Simulation summary

At the PBE0-D3(BJ)//ωB97X-D3(BJ) level, the gas-phase abstraction reaction between Sc(N(CH$_3$)$_2$)3 and chlorine atoms producing Sc(CH$_3$NCH$_2$)(N(CH$_3$)$_2$)2 plus HCl (remark: the same calculation in ωB97M-V missed its lab check on transition metals' reaction enthalpies) shows a reaction enthalpy at 298 K of -94.4 kJ/mol.

At the PW6B95-D3(BJ)//ωB97X-D3(BJ) level, the silylation channel of the gas-phase VCl$_4$ + SiH$_2$Cl$_2$ reaction leading to V(SiHCl$_2$)Cl$_3$ + HCl (remark: not checked against measurements) shows a reaction enthalpy at 298 K of 100.5 kJ/mol.

At the ωB97M-V//ωB97X-D3(BJ) level, the gas-phase ligand-exchange reaction Ir(acac)(1,5-cod) + BCl$_3$ → Ir(1,5-cod)Cl + BCl$_2$OC(CH$_3$)(CHC(CH$_3$)(O)) (acac: acetylacetonate, cod: 1,5-cyclooctadiene) (remark: not checked against measurements) shows a reaction enthalpy at 298 K of -27.2 kJ/mol, a Gibbs energy of reaction at 100 °C and 1 bar of -35.1 kJ/mol, a Gibbs energy of reaction at 200 °C and 1 bar of -37.3 kJ/mol, a Gibbs energy of reaction at 300 °C and 1 bar of -39.4 kJ/mol and a Gibbs energy of reaction at 400 °C and 1 bar of -41.5 kJ/mol.

At the r2SCAN-D4//ωB97X-D3(BJ) level, the reaction of Pt(CH$_3$O)$_2$F$_4$ with CH$_3$OH to form Pt(CH$_3$O)$_3$F$_3$ and HF in the gas phase (remark: the same calculation in ωB97M-V missed its lab check on transition metals' reaction enthalpies; strong spin-orbit coupling is left out) shows a reaction enthalpy at 298 K of -41.7 kJ/mol.

According to PBE0-D3(BJ)//ωB97X-D3(BJ), the gas-phase protolysis Hf(OH)F3 + H2O → Hf(OH)2F2 + HF (remark: the same calculation in ωB97M-V missed its lab check on transition metals' reaction enthalpies) has a reaction enthalpy at 298 K of 45.6 kJ/mol.

According to PBE0-D3(BJ)//ωB97X-D3(BJ), Pt(CH$_3$)$_2$(CO)$_2$ + Cl$_2$ → Pt(CH$_3$)$_2$Cl$_2$(CO)$_2$ (gas phase, oxidative addition) (remark: the same calculation in ωB97M-V missed its lab check on transition metals' reaction enthalpies) has a reaction enthalpy at 298 K of -140.9 kJ/mol.

At the PBE0-D3(BJ)//ωB97X-D3(BJ) level, the gas-phase ligand exchange Hf(N(CH3)2)4 + Zn(C2H5)2 → Hf(N(CH3)2)3(C2H5) + Zn(N(CH3)2)(C2H5) (remark: not checked against measurements) shows a reaction enthalpy at 298 K of 70.7 kJ/mol.

At the PBE0-D3(BJ)//ωB97X-D3(BJ) level, the vapor-phase reaction of CoCl$_2$(TMEDA) with AlH(CH$_3$)$_2$ to form CoHCl(TMEDA) and Al(CH$_3$)$_2$Cl (tmeda: tetramethylethylenediamine) (remark: not checked against measurements) shows a reaction enthalpy at 298 K of 10.1 kJ/mol.